{"compound": "PdCo3Ge4", "space_group": "Pm", "method": "PET-OMat-S (machine-learned potential)", "bulk modulus [GPa]": 145}
{"compound": "orthorhombic AlGaInSb3", "space_group": "Imm2", "system": "-0.5% uniaxial strain along [001]", "method": "PET-MAD-S 1.6 (machine-learned potential)", "energy relative to the unstrained cell [meV/atom]": 0.108, "uniaxial stress, positive in tension [GPa]": -0.219}
{"compound": "trigonal Al3PAsSb", "space_group": "P3m1", "method": "GGA-PBEsol", "volume [Å³ per atom]": 24}
{"compound": "orthorhombic gallium(III) phosphate (GaPO4)", "space_group": "C2221", "system": "-1.6% uniaxial strain along [010]", "method": "SevenNet-0 (machine-learned potential)", "energy relative to the unstrained cell [meV/atom]": 0.431, "uniaxial stress, positive in tension [GPa]": -0.549}
{"compound": "tetragonal AgPtFe6", "space_group": "P4/mmm", "method": "vdW-DF-cx", "net moment [μB per atom]": 2.0}
{"compound": "Ge7Sn5", "space_group": "R3", "method": "PET-OMat-S (machine-learned potential)", "volume [Å³ per atom]": 29}
{"compound": "orthorhombic NiPtSi2", "space_group": "Pmn21", "method": "GGA-PBEsol", "density of states within about 0.2 eV of the Fermi level [states/eV per atom]": 0.275}
{"compound": "monoclinic Ta2Y5LaO14", "space_group": "C2/m", "method": "GGA-PBEsol", "hole mass (harmonic mean over directions) [m_e]": 1.954}